With r2SCAN meta-GGA, we obtain for an O atom (neighbours Zn at 1.97 Å (which has 4 O), Ga at 1.99 Å (3 O), In at 2.11 Å (6 O), In at 2.43 Å (6 O); 3.01 Å from the defect) at an O vacancy (charge +1; the missing O was bonded to 3 Ga; nearest metals Ga at 1.7 Å, Ga at 2.7 Å, Ga at 3.2 Å, Zn at 3.3 Å and Zn at 3.4 Å) in amorphous In-Ga-Zn oxide (In:Ga:Zn = 1:2:1) (remark: a learned potential made the glass; this form is never the stable one in HSE06) a net s spin on the atom (in its PAW sphere) of 0.010 electrons and a net p spin on the atom (in its PAW sphere) of 0.042 electrons.

Calculations on substitutional W on the C site in 4H-carborundum (4H polytype, hexagonal (h) C site, neutral, W relaxed off the site, like an interstitial beside a vacancy, averaged over directions) with r2SCAN + T-matrix and Boltzmann transport (remark: this method missed its lab check; rough, as it's largely extrapolated to long waves) yield a lattice thermal conductivity at 300 K (1e21 defects/cm³) of 30.4 W/(m K).

With r2SCAN meta-GGA, we obtain for SiGe (F-43m) with P on 3.7% of the Ge sites (8.7×10²⁰ cm⁻³) (ordered alloy, periodic array of neutral dopants, at the undoped r2SCAN lattice, no spin-orbit coupling) (remark: not checked against measurements) a calculated band gap of the undoped host of 0.774 eV.

With HSE06 ΔSCF on r2SCAN geometries, we obtain for an In atom (with a share of the trapped electrons; neighbours O at 2.07, 2.19 and 2.23 Å; nearest metal In at 2.93 Å; 2.23 Å from the defect) at an O vacancy holding one H (charge -1; as H on metal; the missing O was bonded to 3 In and 1 Ga; nearest metals Ga at 2.0 Å, In at 2.2 Å, In at 2.3 Å, In at 2.7 Å and In at 3.0 Å) in low-density non-crystalline InGaZnO4 (mass density 5.53 g/cm³) (remark: not checked against measurements; a learned potential made the glass; metals trap two of the electrons, and in HSE06 such forms are almost never as stable as charge +1; without the cell's charged background, about 0.2 eV higher per unit of positive charge) a core-level In 3d binding-energy shift (relative to its element's mean in the defect-free film) of 0.00 eV.

With r2SCAN meta-GGA, we obtain for O vacancy with added N near the amorphous SiO2/amorphous InGaZnO4 interface (model 2) (1.7 Å into the amorphous SiO2 from interface 1) (remark: one site in one model; includes a wider rearrangement of the stack; not checked against measurements) a passivation reaction energy (negative if exothermic) exchanging atoms with N2 molecules (Fermi level at mid-gap of amorphous InGaZnO4) of 0.37 eV and a passivation reaction energy (negative if exothermic) from NH3, releasing 3/2 H2 (Fermi level at mid-gap of amorphous InGaZnO4) of 1.36 eV.

With HSE06 (relaxed in HSE06), we obtain for an interstitial O2 molecule in amorphous In-Ga-Zn oxide (In:Ga:Zn = 2:1:1) (at a site beside a void where it rests at charge 0 as a triplet O2 molecule, with O bonded to In at 2.61 Å, and O bonded to Zn at 2.30 Å, Fermi level at the conduction band minimum, against O2 gas) (remark: a learned potential made the glass; not checked against measurements, and a related check on crystals missed; without dispersion; one site in one model) a formation energy (charge 0) of 1.61 eV.

Calculations on a surface Ti atom (bonded to 6 Si, and to N of the adsorbate; 0.1 Å below the adsorbate-free surface's top heavy atom) beside intact adsorbed N2 on bare C54-TiSi2(001) (coverage 0.64 per nm²) with PBEsol ΔSCF on r2SCAN+rVV10 geometries (remark: its lab check passed, but had no case like this; the thin slab distorts; the surface is metastable, as it has a lower form; its calibration, in a metal, may not carry over; a bond of the surface opens) yield a core-level Ti 2p3/2 binding energy (from the Fermi level, calibrated to one measured line) of 453.79 eV.

Calculations on the Ta surface vacancy on CuAl2-structured Ta2Si(110) with mixed Si–Ta termination (ideal cut, lowest-energy termination) with r2SCAN meta-GGA (remark: this method missed its lab check on pure metals' adatoms; this ideal face wouldn't be stable in equilibrium) yield a migration barrier (along [001]) of 3.13 eV.

Calculations on solid Fe(C8H7F3NOS)2(OtBu) (C8H7F3NOS has SMILES Cc1nc(C=C([O-])C(F)(F)F)sc1C) (molecular crystal, space group P-1, 2 formula units per primitive cell) with PBE0-D4//rev-vdW-DF2 (remark: the same calculation in rev-vdW-DF2 missed its lab check on differences between like compounds) yield a static sublimation energy (no vibrations) of 160.5 kJ/mol, a sublimation enthalpy at 298 K (estimated as the static energy minus 2RT) of 155.5 kJ/mol and a D4 dispersion part of the static sublimation energy of 177.9 kJ/mol.

With GGA-PBEsol, we obtain for the band of the Ge-Cl stretch of Cl bonded to Ge (one mode per cell) at the reacting site after the step HfCl4 → HfCl3* + Cl* on bare Ge(100), with buckled dimers (p(2×2)) (1.3 nm² cell) (remark: the product may have lower forms) a mean length of the stretching bonds of 2.205 Å.

Calculations on the aqueous reaction H3PO4 + H12N4O2Si4 (SMILES O[Si]1(O)N[SiH2]N[SiH2]N[SiH2]N1) → Si(OH)2(OP(O)(OH)2)(NHSiH2NHSiH2NHSiH2NH2) (undissociated molecules at 1 mol/L in pure water, no explicit solvent) with ωB97M-V/C-PCM//B3LYP-D4 (remark: checked against only a few measurements) yield a Gibbs energy of reaction at 25 °C of -51.0 kJ/mol.

Calculations on dihafnium silicide (Hf2Si) (I4/mcm, tetragonal) (0.2 at.% excess Hf) with PBEsol + transition-state theory with r2SCAN vibrations (remark: the same calculation in r2SCAN missed its lab check on diffusion in compounds; a lower path may exist) yield a Arrhenius activation energy at 300 °C of the net-transport (not tracer) diffusivity of whole formula units (along c) of 2.43 eV, a log10 of the net-transport (not tracer) diffusivity of whole formula units in cm²/s at 100 °C (along c) of -36.2, a log10 of the net-transport (not tracer) diffusivity of whole formula units in cm²/s at 300 °C (along c) of -24.7 and a log10 of the net-transport (not tracer) diffusivity of whole formula units in cm²/s at 400 °C (along c) of -21.5.

With optB88-vdW//rev-vdW-DF2, we obtain for the reaction Mo(OH)F4* → MoOF4* + H* on Mo(110) (remark: the same calculation in rev-vdW-DF2 missed its lab check) an activation barrier from the adsorbed reactant of 0.98 eV.

Calculations on the etch step (*O)3SiCl + H2O(g) → (*O)2SiCl(OH) + *OH (H2O breaking the Si-O back bond) on α-cristobalite SiO2(101) with 4.9 single silanols per nm² (1.63 nm² cell) with HSE06-D3(BJ)//r2SCAN+rVV10 yield a calculated gap of the thin slab with its surface states (before the step) of 7.70 eV, a highest occupied level of the slab (before the step, relative to vacuum) of -9.13 eV, a lowest unoccupied level of the slab (before the step, relative to vacuum) of -1.43 eV, a calculated gap of the thin slab with its surface states (at the transition state) of 6.98 eV and a calculated gap of the thin slab with its surface states (with the products adsorbed) of 7.43 eV.

With RPBE//r2SCAN+rVV10, we obtain for the reaction NH2* + H* → NH3(g) (recombinative desorption) at an adatom and the nearest rest atom (N-H and In-NH2) on otherwise H-covered InN(0001)-(2×2) N-adatom surface (1.30 nm² cell) (remark: r2SCAN+rVV10 missed its lab check on barriers; a structure isn't fully relaxed) an overall barrier (largest rise from any state to a later one, desorption included) of 1.91 eV.

Calculations on the C-O pair (C_Al–O_i) in alpha-aluminum(III) oxide (charge +2, spin 1/2, about C1 symmetry, nucleus: Al with 6 O at 1.79 to 2.10 Å, 1.93 Å from the atom with the most spin) with DD-PBE0 on HSE06 geometries yield a quadrupole coupling eQVzz/h of ²⁷Al of 3.10 MHz and a net spin on the atom (in its Voronoi cell) of -0.006 electrons.

With B2GP-PLYP-D3(BJ)//ωB97X-D3(BJ), we obtain for gaseous Se(OEt)2 (name: diethoxoselenium) (remark: not checked against measurements) a vertical ionization energy of 8.39 eV, an adiabatic ionization energy of 7.94 eV, an adiabatic electron affinity of 0.81 eV and an anion vertical detachment energy of 2.82 eV.

With ωB97M-V//ωB97X-D3(BJ), we obtain for the gas-phase ion-pair formation e⁻ + CuCp(C2H4) → Cu(C2H4)⁺ + Cp⁻ + e⁻ (remark: not checked against measurements) a thermochemical threshold energy at 0 K of 7.81 eV.

With transition-state theory with Eckart tunneling on PBE0-D3(BJ)//ωB97X-D3(BJ), we obtain for the gas-phase reaction MoOCl4 + Si(OCH3)(OSiH3)3 → MoO(OSi(OSiH3)3)Cl3 + CH3Cl (second reactant: a molecular model of a methoxy group; surface modeled: silica) (remark: not checked against measurements) a log10 of the rate constant in cm³ molecule⁻¹ s⁻¹ (100 °C, high-pressure limit) of -43.4, a log10 of the rate constant in cm³ molecule⁻¹ s⁻¹ (200 °C, high-pressure limit) of -37.7, a log10 of the rate constant in cm³ molecule⁻¹ s⁻¹ (300 °C, high-pressure limit) of -33.9 and a log10 of the rate constant in cm³ molecule⁻¹ s⁻¹ (400 °C, high-pressure limit) of -31.2.

With optB88-vdW//rev-vdW-DF2, we obtain for the surface reaction SiH3Cl_ads → SiH2Cl_ads + H_ads on NiSi(111), Ni/Si termination (remark: the same calculation in rev-vdW-DF2 missed its lab check; the saddle is mainly another motion than the bond's breaking) an activation barrier from the adsorbed reactant of 0.22 eV and an energy of the transition state relative to the gas-phase reactant of -0.19 eV.

With PBE0-D3(BJ)//ωB97X-D3(BJ), we obtain for gaseous Ga(NHMe)3 (name: tris(methylamido)gallium) (remark: not checked against measurements) an adiabatic ionization energy of 7.68 eV.

Calculations on Se(SiMe3)2 adsorbed on bare Cu(111) (coverage 0.67 per nm², reacted: split into SeSiC3H9 (on Cu) and SiC3H9 (on Cu), 1 Se-Si bond opened) with vdW-DF2 (remark: the same calculation in r2SCAN+rVV10 missed its lab check; other products may be lower) yield a reactive adsorption energy from the gas (negative if exothermic) of -0.70 eV.

With r2SCAN meta-GGA, we obtain for P42/nmc tetragonal ZrO2 containing 3.12% silicon on the metal sites (stress-free, one quasi-random Zr31SiO64 cell) (remark: the same calculation in r2SCAN+rVV10 missed its lab check) a mean static permittivity (at fixed strain) of 48.1, a lowest principal static permittivity (at fixed strain) of 19.4, a middle principal static permittivity (at fixed strain) of 62.0 and a highest principal static permittivity (at fixed strain) of 62.9.

Calculations on a surface Ta atom (bonded to H and 5 N; 0.5 Å below the adsorbate-free surface's top heavy atom) beside reacted H2S (split into SH (on Ta) and H (on Ta)) on clean, distorted cubic TaN(100) surface (coverage 0.65 per nm²) with PBEsol ΔSCF on r2SCAN+rVV10 geometries (remark: its lab check passed, but had no case like this; the thin slab distorts; the surface is metastable, as it has a lower form; the slab is probably too thin, so it may be 0.4 eV off; other products may be lower) yield a core-level Ta 4f7/2 binding-energy shift (relative to the substrate's own line) of -0.29 eV.